AcAg2BS4 in #23 | r²SCAN | nearest-neighbour B–S distance: 1.94 Å | nearest-neighbour Ag–S distance: 2.54 Å | nearest-neighbour Ac–S distance: 3.10 Å
Mn2CuAu9 in #123 | r²SCAN | shortest Au–Au distance: 2.84 Å | nearest-neighbour Cu–Au distance: 2.84 Å | nearest-neighbour Mn–Au distance: 2.87 Å
La2Au15Sn2 in R-3m | r²SCAN | shortest Au–Au distance: 2.73 Å | shortest Sn–Sn distance: 2.85 Å | nearest-neighbour La–Au distance: 3.33 Å
Zn6O(BO3)3(OH) in #161 | r²SCAN | nearest-neighbour H–O distance: 1.06 Å | nearest-neighbour B–O distance: 1.37 Å | nearest-neighbour Zn–O distance: 1.93 Å
KErO2 in #166 | r²SCAN | nearest-neighbour Er–O distance: 2.27 Å | nearest-neighbour K–O distance: 2.77 Å
Na3SrB5O10 in #2 | r²SCAN | nearest-neighbour B–O distance: 1.32 Å | nearest-neighbour Na–O distance: 2.24 Å | nearest-neighbour Sr–O distance: 2.46 Å
Na3Y2NpS6 in #12 | r²SCAN | nearest-neighbour Y–S distance: 2.75 Å | nearest-neighbour Np–S distance: 2.81 Å | nearest-neighbour Na–S distance: 2.89 Å
C13H12MnN8 in #2 | r2SCAN+rVV10 | nearest-neighbour C–H distance: 1.08 Å | shortest N–N distance: 1.16 Å | nearest-neighbour C–N distance: 1.29 Å | shortest C–C distance: 1.39 Å | nearest-neighbour Mn–N distance: 2.15 Å